crystal; symmetry; method; remark; energy of mixing from Ag2SnS2Se and Cu2SnS2Se in the Cmc21 structure [meV/atom]
CuAgSnS2Se; P21, #4; TM; doubtful: it includes the strain energy of another functional's geometry; -2.168